Relaxed structures from a DFT study of Be on Al's site at the threading screw (c-type) dislocation in AlN (P63mc)

They can include metastable forms and reference structures, such as a clean host or a free molecule. Learned potentials proposed many of the starting structures, and made any amorphous part.

The host after the guest has left (336 Al and 336 N atoms), relaxed in r2SCAN:
672
Lattice="17.0646 -18.8737 2.4891 20.2065 18.8737 -2.4891 0 0 9.9566" pbc="T T T"
N 26.646 11.684 -1.404
N 17.361 11.705 -1.321
N 15.783 14.43 -1.289
N 20.459 11.695 -1.192
N 23.555 11.695 -1.223
N 18.902 14.41 -1.069
Al 14.224 9.917 -1.04
N 22.009 14.403 -1.027
Al 26.668 9.882 -0.861
Al 15.794 7.235 -0.834
Al 17.342 9.9 -0.768
Al 15.772 12.59 -0.83
N 20.446 17.106 -0.761
Al 18.892 7.197 -0.653
Al 25.102 7.198 -0.744
Al 23.56 9.889 -0.682
Al 25.122 12.579 -0.661
Al 17.337 4.511 -0.568
Al 21.999 7.193 -0.623
Al 20.452 9.888 -0.648
Al 18.9 12.586 -0.606
Al 22.011 12.582 -0.558
Al 20.437 4.503 -0.478
Al 23.54 4.504 -0.531
Al 17.333 15.279 -0.465
Al 20.456 15.274 -0.36
N 34.354 1.791 -0.2
N 4.907 4.514 -0.101
Al 26.427 -0.865 0.145
Al 1.799 0.884 0.117
Al 4.897 0.888 0.105
N 7.975 4.627 0.094
Al 14.11 -0.921 0.194
Al 35.955 0.875 0.178
N 9.329 2.086 0.174
Al 7.939 0.936 0.256
N 32.822 4.506 0.26
Al 32.823 0.905 0.4
N 9.595 7.226 0.387
Al 15.765 -3.581 0.488
N 31.194 1.834 0.451
Al 6.451 3.606 0.484
N 11.158 9.92 0.515
N 11.066 -4.503 0.609
N 29.763 -4.441 0.607
N 11.153 4.518 0.58
Al 11.059 1.508 0.67
N 29.686 4.513 0.719
N 12.706 7.221 0.745
Al 26.617 -6.29 0.835
Al 28.092 -3.579 0.777
Al 12.665 -3.528 0.827
Al 7.978 6.365 0.798
Al 9.445 3.785 0.879
N 28.176 7.198 0.896
N 14.257 9.919 0.862
N 12.867 1.971 1.031
Al 31.313 3.63 1.018
N 26.631 9.88 1.039
N 7.981 -4.485 1.069
N 26.602 4.504 1.134
N 14.276 4.563 1.086
N 15.812 7.22 1.067
N 17.362 9.903 1.129
N 15.815 12.609 1.061
Al 11.133 -6.287 1.191
Al 29.723 -6.236 1.221
N 9.561 -1.734 1.235
Al 11.115 6.32 1.154
N 18.897 7.184 1.247
N 25.075 7.193 1.155
N 23.542 9.896 1.219
N 25.095 12.597 1.242
Al 9.571 -8.994 1.337
N 31.196 -1.66 1.291
N 28.117 1.806 1.288
N 17.339 4.478 1.333
Al 29.765 6.299 1.313
N 21.99 7.185 1.278
Al 12.671 9.016 1.297
N 20.452 9.893 1.252
N 18.914 12.604 1.291
N 22.004 12.601 1.342
N 4.905 -4.475 1.363
N 20.434 4.475 1.424
N 23.529 4.478 1.371
N 17.372 15.311 1.423
Al 9.567 -3.617 1.523
N 6.43 -1.773 1.542
Al 28.218 8.985 1.484
Al 14.222 11.705 1.457
N 20.462 15.302 1.537
Al 8.019 -6.3 1.565
Al 31.229 -3.563 1.626
N 29.807 -0.964 1.575
N 15.763 1.752 1.568
N 25.063 1.775 1.554
Al 12.699 3.692 1.55
Al 28.189 3.655 1.617
Al 14.231 6.354 1.564
Al 15.783 9.014 1.612
N 3.351 -1.769 1.69
N 34.371 -1.746 1.687
Al 29.761 0.979 1.657
N 18.873 1.77 1.654
N 21.979 1.771 1.658
Al 26.65 6.307 1.653
Al 25.104 8.984 1.729
Al 26.655 11.652 1.68
Al 17.329 6.3 1.804
Al 18.893 8.987 1.798
Al 22.002 8.986 1.839
Al 17.347 11.683 1.75
Al 15.798 14.362 1.762
Al 6.472 -3.607 1.931
Al 15.766 3.611 1.904
Al 20.44 6.291 1.907
Al 23.548 6.292 1.86
Al 20.455 11.68 1.883
Al 23.56 11.681 1.856
N 17.3 -0.929 1.978
N 20.427 -0.922 1.957
N 23.552 -0.921 1.974
N 26.682 -0.917 2.037
N 1.799 0.924 2.018
N 4.9 0.934 2.011
Al 25.096 3.607 1.952
Al 18.905 14.371 2.007
Al 22.013 14.374 2.05
Al 3.362 -3.601 2.096
N 14.091 -0.974 2.113
N 7.945 0.948 2.121
N 35.961 0.931 2.076
Al 18.877 3.602 2.063
Al 21.988 3.6 2.076
N 18.871 -3.61 2.241
N 21.992 -3.607 2.238
Al 7.882 -0.879 2.234
Al 10.669 -0.706 2.21
Al 26.612 0.923 2.195
Al 14.133 0.95 2.179
N 25.116 -3.597 2.349
Al 17.312 0.912 2.323
Al 20.428 0.912 2.349
Al 23.538 0.917 2.331
N 32.852 0.968 2.297
Al 20.461 17.066 2.313
N 18.857 -14.379 2.353
N 20.429 -6.292 2.42
N 15.751 -3.618 2.383
Al 1.801 -0.909 2.404
Al 4.895 -0.908 2.353
Al 32.817 -0.888 2.381
Al 35.957 -0.907 2.42
N 10.973 1.011 2.436
N 6.47 3.629 2.391
N 15.728 -14.389 2.467
N 17.304 -11.695 2.532
N 20.419 -11.676 2.488
N 18.868 -8.991 2.518
N 21.978 -8.969 2.538
N 17.315 -6.301 2.487
N 23.55 -6.287 2.498
N 23.519 -11.632 2.597
N 15.76 -9.007 2.643
Al 18.871 -1.78 2.645
Al 21.994 -1.776 2.645
N 14.191 -11.686 2.721
N 25.104 -8.97 2.709
N 14.207 -6.341 2.696
N 26.668 -6.277 2.732
N 12.637 -3.681 2.732
N 28.242 -3.586 2.659
Al 15.74 -1.767 2.719
Al 25.132 -1.761 2.723
Al 3.353 1.785 2.695
N 9.55 3.708 2.739
N 8.023 6.339 2.698
Al 28.362 -1.723 2.849
Al 6.433 1.793 2.783
Al 17.31 -15.299 2.909
Al 20.417 -15.291 2.871
N 12.641 -8.995 2.905
Al 20.435 -4.472 2.887
Al 23.55 -4.463 2.948
Al 34.439 1.777 2.882
N 31.303 3.719 2.885
Al 18.871 -12.597 3.047
N 11.075 -11.682 3.035
Al 17.329 -4.479 2.956
Al 9.489 1.862 3.048
Al 4.904 4.493 2.974
Al 14.199 -15.305 3.1
Al 21.969 -12.577 3.08
Al 20.426 -9.881 3.103
Al 18.882 -7.182 3.061
Al 21.982 -7.164 3.073
N 11.085 -6.303 3.092
N 29.79 -6.232 3.128
N 11.157 6.291 3.055
Al 15.766 -12.604 3.163
Al 17.329 -9.902 3.153
Al 23.519 -9.851 3.205
N 9.533 -8.991 3.236
Al 15.789 -7.208 3.196
Al 25.09 -7.161 3.233
Al 14.243 -4.539 3.176
Al 26.662 -4.445 3.167
Al 7.974 4.536 3.224
N 29.739 6.312 3.211
N 12.712 8.983 3.198
Al 14.227 -9.897 3.344
Al 12.725 -1.957 3.315
Al 12.67 -12.587 3.424
Al 26.636 -9.853 3.45
N 9.426 -3.722 3.392
Al 31.444 1.951 3.362
N 12.667 3.534 3.448
Al 32.9 4.538 3.35
N 28.193 8.989 3.384
N 14.28 11.671 3.355
Al 12.68 -7.204 3.489
Al 28.195 -7.151 3.539
N 7.959 -6.328 3.466
N 31.351 -3.475 3.521
N 29.728 1.156 3.503
N 28.142 3.707 3.487
N 14.248 6.28 3.459
Al 9.564 7.21 3.457
N 15.812 8.978 3.512
Al 11.122 -9.895 3.647
N 26.621 6.313 3.552
N 25.088 8.986 3.629
Al 11.127 9.906 3.595
N 17.395 11.653 3.645
N 26.64 11.669 3.581
N 15.898 14.307 3.641
Al 11.102 -4.514 3.675
Al 29.738 -4.453 3.718
Al 11.072 4.51 3.678
N 17.348 6.27 3.704
N 18.916 8.966 3.697
N 22.005 8.978 3.739
N 6.432 -3.573 3.84
N 10.964 -1.365 3.803
N 15.784 3.567 3.796
Al 29.787 4.533 3.81
N 20.448 6.27 3.806
N 23.54 6.273 3.76
Al 12.661 7.202 3.835
N 20.473 11.68 3.783
N 23.558 11.694 3.756
Al 9.569 -7.209 3.852
N 25.088 3.576 3.852
Al 14.228 9.885 3.946
N 18.943 14.376 3.904
N 3.346 -3.571 3.995
N 18.886 3.574 3.961
N 21.989 3.572 3.974
Al 28.218 7.2 3.972
N 22.025 14.399 3.951
N 7.904 -0.862 4.081
N 14.125 0.871 4.094
N 26.627 0.886 4.067
Al 28.116 1.964 4.147
Al 14.196 4.495 4.141
Al 15.776 7.192 4.145
Al 26.664 9.874 4.122
Al 15.822 12.52 4.147
Al 7.971 -4.593 4.186
Al 9.288 -2.051 4.212
N 17.31 0.879 4.216
N 20.434 0.883 4.247
N 23.548 0.885 4.229
Al 26.641 4.553 4.237
Al 25.1 7.202 4.239
Al 17.352 9.863 4.21
N 20.489 17.1 4.215
N 1.8 -0.877 4.302
N 4.883 -0.873 4.252
N 32.859 -0.854 4.253
N 35.974 -0.874 4.312
Al 12.463 1.774 4.251
Al 18.89 7.18 4.325
Al 20.455 9.876 4.329
Al 23.559 9.888 4.297
Al 25.124 12.581 4.318
Al 4.907 -4.502 4.441
Al 17.314 4.494 4.409
Al 23.554 4.492 4.449
Al 22 7.185 4.356
Al 18.916 12.56 4.371
Al 22.017 12.579 4.42
N 18.898 -1.808 4.544
N 22.021 -1.803 4.543
Al 20.438 4.492 4.501
Al 17.382 15.226 4.502
Al 31.409 -1.911 4.582
N 15.807 -1.823 4.614
N 25.181 -1.797 4.616
N 3.375 1.812 4.596
Al 15.709 1.806 4.589
Al 20.476 15.267 4.615
Al 6.436 -1.805 4.679
Al 34.421 -1.815 4.742
N 6.513 1.815 4.684
Al 18.868 1.807 4.723
Al 21.997 1.805 4.736
Al 25.125 1.801 4.653
N 17.309 -15.264 4.811
N 20.423 -15.259 4.772
N 20.45 -4.492 4.788
Al 3.353 -1.807 4.775
N 28.439 -1.837 4.761
N 34.444 1.812 4.775
N 18.873 -12.578 4.948
N 17.334 -4.507 4.856
N 23.582 -4.487 4.851
N 9.691 1.867 4.905
N 4.931 4.503 4.877
N 14.193 -15.257 5
N 21.984 -12.563 4.982
N 20.436 -9.879 5.004
N 18.886 -7.193 4.962
N 22.001 -7.177 4.974
Al 17.352 -0.881 5.048
Al 20.456 -0.882 5.029
Al 23.59 -0.88 5.036
N 15.758 -12.579 5.064
N 17.327 -9.899 5.053
N 23.546 -9.862 5.105
N 15.788 -7.231 5.096
N 25.124 -7.182 5.132
N 14.268 -4.616 5.072
N 26.723 -4.497 5.063
N 12.916 -2.076 5.147
Al 26.821 -0.915 5.05
Al 1.821 0.885 5.098
Al 4.934 0.885 5.094
N 8.051 4.525 5.115
Al 17.318 -17.094 5.219
N 14.209 -9.885 5.245
Al 14.309 -0.926 5.22
Al 8.125 0.93 5.186
Al 35.999 0.877 5.174
N 31.528 2.013 5.189
N 12.655 -12.547 5.321
N 26.673 -9.872 5.349
Al 18.895 -3.576 5.319
Al 22.007 -3.572 5.314
N 32.866 4.559 5.252
Al 18.871 -14.393 5.431
N 12.651 -7.207 5.391
N 28.252 -7.185 5.44
Al 15.796 -3.595 5.449
Al 25.132 -3.567 5.429
Al 32.937 0.892 5.384
Al 29.962 1.029 5.411
N 9.607 7.205 5.355
Al 15.77 -14.394 5.546
N 11.093 -9.886 5.546
Al 20.439 -6.271 5.497
Al 6.474 3.588 5.479
N 11.158 9.891 5.494
Al 17.329 -11.698 5.611
Al 20.424 -11.682 5.566
Al 18.882 -8.984 5.595
Al 21.978 -8.966 5.617
Al 17.342 -6.286 5.561
Al 23.547 -6.266 5.575
N 11.091 -4.504 5.574
N 29.881 -4.508 5.607
N 11.174 4.512 5.571
Al 23.513 -11.657 5.683
Al 15.795 -9.005 5.724
Al 28.247 -3.553 5.727
Al 11.189 -1.495 5.651
N 29.76 4.515 5.706
N 12.704 7.201 5.732
Al 14.235 -11.678 5.802
Al 25.085 -8.968 5.785
N 9.54 -7.201 5.753
Al 14.27 -6.349 5.789
Al 26.654 -6.271 5.804
Al 9.576 3.54 5.8
Al 8.015 6.306 5.769
N 14.263 9.889 5.845
Al 12.803 -3.771 5.861
N 28.19 7.2 5.872
Al 12.68 -8.995 5.983
N 9.378 -1.958 6.024
N 28.311 1.811 6.031
Al 31.379 3.63 6.03
N 14.265 4.493 6.024
N 15.809 7.193 6.041
N 26.646 9.897 6.021
N 15.868 12.52 6.046
Al 11.127 -11.675 6.115
N 7.97 -4.55 6.09
N 26.653 4.492 6.129
Al 11.112 6.296 6.145
N 25.092 7.19 6.138
N 17.378 9.866 6.109
Al 11.132 -6.302 6.157
Al 29.75 -6.281 6.227
N 12.681 1.746 6.19
N 18.906 7.174 6.226
N 20.462 9.884 6.231
N 23.552 9.896 6.197
N 25.109 12.607 6.217
Al 9.575 -8.993 6.314
N 4.909 -4.47 6.341
N 17.343 4.479 6.312
N 23.558 4.463 6.349
Al 29.779 6.296 6.285
N 22.001 7.178 6.257
Al 12.673 8.998 6.278
N 18.931 12.582 6.273
N 22.016 12.599 6.321
N 31.621 -1.961 6.372
N 20.449 4.471 6.401
Al 14.237 11.68 6.429
N 17.404 15.265 6.407
Al 9.548 -3.676 6.546
N 15.814 1.779 6.493
Al 12.677 3.627 6.48
Al 14.227 6.307 6.518
Al 28.227 8.989 6.462
N 20.48 15.297 6.515
Al 8.015 -6.34 6.568
N 34.519 -1.81 6.634
N 6.483 -1.743 6.575
N 25.179 1.735 6.551
N 18.897 1.773 6.624
N 22.014 1.768 6.634
Al 28.252 3.578 6.562
Al 26.671 6.297 6.635
Al 15.786 8.992 6.587
Al 31.397 -3.744 6.655
N 3.376 -1.765 6.676
Al 25.117 8.988 6.707
Al 17.374 11.642 6.735
Al 26.68 11.683 6.657
Al 17.334 6.297 6.783
Al 23.563 6.283 6.835
Al 18.906 8.973 6.779
Al 22.013 8.981 6.816
Al 23.575 11.684 6.833
Al 15.87 14.26 6.77
Al 6.481 -3.602 6.91
N 20.449 -0.921 6.93
N 23.57 -0.929 6.932
Al 30.268 -0.821 6.877
Al 15.774 3.614 6.881
Al 25.135 3.582 6.924
Al 20.45 6.286 6.884
Al 20.47 11.672 6.863
N 26.768 -1.017 6.975
N 17.345 -0.928 6.953
N 1.815 0.925 6.999
N 4.941 0.936 6.989
Al 18.888 3.602 7.036
Al 18.931 14.357 6.985
Al 22.03 14.374 7.028
N 17.324 -17.065 7.12
Al 3.373 -3.598 7.078
N 14.304 -0.937 7.084
N 35.968 0.915 7.074
N 8.149 0.983 7.107
Al 22.006 3.596 7.052
N 18.885 -3.611 7.22
N 21.998 -3.61 7.215
Al 8.117 -0.94 7.178
Al 11.567 0.732 7.172
N 32.865 0.825 7.244
Al 14.359 0.891 7.191
Al 26.811 0.875 7.163
N 18.87 -14.378 7.333
N 25.116 -3.628 7.33
Al 4.937 -0.904 7.336
Al 17.352 0.914 7.295
Al 20.452 0.912 7.321
Al 23.585 0.908 7.293
Al 20.473 17.06 7.296
N 15.749 -14.376 7.448
N 20.433 -6.297 7.398
N 15.775 -3.62 7.355
N 11.281 -0.986 7.406
Al 33.016 -0.997 7.36
Al 1.828 -0.909 7.385
Al 36.013 -0.926 7.407
N 6.489 3.626 7.375
N 17.312 -11.691 7.512
N 20.428 -11.683 7.468
N 18.873 -8.993 7.497
N 21.984 -8.984 7.517
N 17.323 -6.304 7.463
N 23.548 -6.301 7.476
N 23.54 -11.671 7.58
N 15.766 -9 7.625
N 28.193 -3.803 7.61
Al 18.894 -1.78 7.626
Al 21.999 -1.777 7.616
N 14.204 -11.667 7.704
N 25.099 -9 7.683
N 26.648 -6.355 7.698
N 14.223 -6.326 7.69
N 12.696 -3.693 7.72
Al 15.813 -1.784 7.74
Al 25.105 -1.776 7.661
Al 3.373 1.786 7.669
Al 6.502 1.776 7.718
N 9.604 3.692 7.706
N 8.034 6.349 7.662
Al 20.431 -15.292 7.849
Al 17.323 -15.297 7.89
N 12.645 -8.984 7.884
Al 17.34 -4.485 7.932
Al 20.439 -4.476 7.866
Al 23.538 -4.476 7.928
Al 34.373 1.735 7.853
N 31.217 3.525 7.94
Al 18.876 -12.597 8.027
N 11.088 -11.664 8.016
Al 18.885 -7.186 8.04
Al 28.043 -2.052 8
Al 12.755 -1.846 8.018
Al 4.912 4.486 7.956
N 11.159 6.315 8.046
Al 14.219 -15.297 8.077
Al 15.772 -12.598 8.144
Al 21.977 -12.589 8.062
Al 17.333 -9.9 8.134
Al 20.428 -9.887 8.082
Al 21.981 -7.176 8.051
N 11.09 -6.277 8.058
N 29.789 -6.3 8.125
Al 26.602 -4.557 8.148
Al 23.523 -9.881 8.183
N 9.539 -8.972 8.216
Al 15.798 -7.205 8.185
Al 25.071 -7.201 8.212
Al 14.271 -4.522 8.204
Al 8 4.55 8.154
N 29.724 6.274 8.187
N 12.711 9.005 8.177
Al 14.231 -9.887 8.328
Al 9.515 1.97 8.296
N 12.816 3.735 8.35
Al 32.843 4.441 8.33
N 14.257 11.712 8.329
Al 12.683 -12.567 8.413
Al 26.634 -9.877 8.426
N 9.579 -3.519 8.445
N 29.881 -1.703 8.374
N 14.285 6.341 8.419
Al 9.565 7.217 8.441
N 28.193 8.981 8.361
Al 12.683 -7.193 8.463
Al 28.186 -7.186 8.524
N 8 -6.271 8.463
N 31.483 -3.807 8.513
Al 30.944 1.762 8.53
N 28.111 3.565 8.481
N 26.626 6.291 8.533
N 15.814 9.013 8.487
Al 11.125 -9.885 8.629
Al 11.14 4.527 8.636
N 25.092 8.987 8.605
Al 11.122 9.914 8.572
Al 11.175 -4.495 8.671
Al 29.751 -4.499 8.675
N 29.391 0.817 8.718
N 17.354 6.288 8.685
N 23.537 6.279 8.734
N 18.907 8.987 8.68
N 22.001 8.985 8.717
Al 9.586 -7.19 8.843
N 6.463 -3.559 8.801
N 11.275 1.384 8.772
N 15.809 3.583 8.791
N 25.059 3.576 8.822
Al 29.716 4.493 8.789
N 20.447 6.28 8.784
Al 12.676 7.225 8.8
N 18.894 3.579 8.936
N 3.366 -3.571 8.976
N 14.332 0.874 9.038
N 21.981 3.579 8.951
Al 28.214 7.192 8.954
Al 8.052 -4.485 9.143
N 8.123 -0.859 9.094
N 26.532 0.849 9.079
Al 14.273 4.605 9.138
N 32.885 -0.984 9.237
N 4.937 -0.872 9.229
N 17.352 0.88 9.194
N 20.427 0.882 9.22
N 23.496 0.878 9.19
Al 12.952 2.065 9.174
Al 26.63 4.519 9.196
Al 31.413 -2.089 9.283
Al 9.787 -1.764 9.256
N 1.816 -0.881 9.284
N 35.978 -0.894 9.307
Al 4.938 -4.492 9.417
Al 28.069 1.864 9.358
N 18.849 -1.81 9.527
N 21.942 -1.813 9.517
Al 6.541 -1.798 9.594
N 15.719 -1.809 9.642
N 24.966 -1.828 9.557
N 3.346 1.813 9.569
N 6.436 1.832 9.614
Al 15.805 1.814 9.628
Al 25.049 1.82 9.607
N 20.429 -15.259 9.749
Al 3.386 -1.805 9.746
Al 34.431 -1.848 9.743
Al 29.201 -0.737 9.732
Al 18.884 1.813 9.708
Al 21.973 1.814 9.71
N 17.305 -15.267 9.79
N 17.301 -4.503 9.835
N 20.421 -4.499 9.767
N 23.534 -4.507 9.828
N 27.802 -1.948 9.797
N 18.868 -12.579 9.927
N 18.869 -7.194 9.942
N 12.537 -1.856 9.877
N 14.168 -15.296 9.977
N 15.745 -12.593 10.045
N 21.985 -12.569 9.962
N 17.313 -9.897 10.034
N 20.427 -9.883 9.983
N 21.984 -7.186 9.952
N 26.627 -4.556 10.045
Al 17.301 -0.878 10.039
Al 20.404 -0.881 10.012
Al 23.465 -0.872 10.024
N 23.539 -9.868 10.082
N 15.757 -7.209 10.083
N 25.097 -7.203 10.113
N 14.184 -4.519 10.095
Al 17.318 -17.096 10.199
N 14.193 -9.901 10.228
N 12.624 -12.611 10.313
N 26.667 -9.87 10.329
Al 18.869 -3.578 10.298
Al 21.972 -3.577 10.294
Al 18.868 -14.396 10.408
N 12.633 -7.205 10.362
N 28.227 -7.18 10.425
Al 25.063 -3.576 10.403
Al 15.748 -14.414 10.52
Al 20.421 -11.686 10.544
N 11.086 -9.902 10.529
Al 17.324 -6.283 10.544
Al 20.425 -6.275 10.476
Al 17.317 -11.702 10.588
Al 18.873 -8.986 10.574
Al 21.971 -8.97 10.595
Al 23.527 -6.275 10.554
Al 23.515 -11.66 10.654
Al 15.775 -9 10.702
N 9.542 -7.197 10.74
Al 14.211 -11.707 10.78
Al 25.075 -8.976 10.765
Al 14.225 -6.299 10.762
Al 12.671 -8.995 10.962
Al 11.111 -11.699 11.093
N 17.294 -17.07 12.098
